First-principles data

TiCoGe2 in P4/nmm, (100) surface, 3.7 Å film | r2SCAN+rVV10 | vacuum work function 4.64 eV
Nb$_2$Ta$_2$Hf (11-20) surface in R-3m, 11.7 Å thick | r²SCAN | surface formation energy 2.23 J m⁻²